{"formula": "a shorted capacitor of wurtzite Al0.75Sc0.25N (0001) between W(110) electrodes", "case": "8 cation planes thick, ordered alloy with zigzag chains of the rarer cation, bcc W strained to fit the film, abrupt single-domain model, at the interface that the polarization points away from", "xc": "r²SCAN+rVV10", "remark": "not checked against measurements; the electrode is strained by up to 6.7%", "number of contacts from film Sc to electrode W, normalized by interface area [per nm²]": 12.5, "smallest interatomic separation between film-side Sc and electrode-side W [Å]": 2.84, "mean contact distance between the film's scandium and the electrode's tungsten atoms [Å]": 3.31}